Computed values

compound; symmetry; case; functional; remark; result; experimental value
V2Ni3PtSi6; Fmm2; -; r²SCAN; -; magnetic moment 0.16 μB/atom; -
RhCr (110) surface; P4/mmm, #123; 11.1-Å-thick slab; HSE; doubtful: it includes the strain energy of another functional's geometry; E_surf -2.01 J/m2; -
LaCu2GeSi; I4mm; Bi substituting for Si, 1 in 5; HISS; -; density of electronic states g(E) within roughly 0.4 eV on either side of the Fermi level 0.186 states/eV per atom; -
FeSr2O3; Immm, #71; -; GGA-PBEsol; -; "density of electronic states g(E) within roughly 0.2 eV on either side of the Fermi level 0.483 states/eV per atom; near-EF spin polarization -79.91 %; largest on-site spin moment 2.256 μB"; FeSr2O3 (phase not stated): ordered moment = 3.1 μB (for Fe)
Mo2W2Ta (10-11) surface; R-3m, #166; 11.2-Å-thick slab; DFT-LDA; doubtful: it includes the strain energy of another functional's geometry; E_surf 4.19 J/m2; -
Sn2ZrS6; P-31m, #162; -; DFT-LDA; without LO-TO splitting; maximum zone-center phonon frequency (no LO-TO splitting) 325 cm⁻¹; -
Ni2Ta5Ti; P-4m2, #115; -; vdW-DF3-opt1; -; density of electronic states g(E) within roughly 0.4 eV on either side of the Fermi level 0.810 states/eV per atom; -
PbMo3; Pm-3n, #223; -; GGA-PBEsol; -; density of electronic states g(E) within roughly 0.4 eV on either side of the Fermi level 0.637 states/eV per atom; -